DFT-r2SCAN run on BMg3Pt5 [P-62m], (21-31) surface finished: specific surface energy = 1.62 J/m2
DFT-r2SCAN run on AlW3 [P4/nmm], (001) surface (remark: on (001), nearest to Al) finished: r2SCAN activation energy for dissociation of adsorbed H2O = 0.55 eV, ETS for H2O dissociation in r2SCAN = -0.06 eV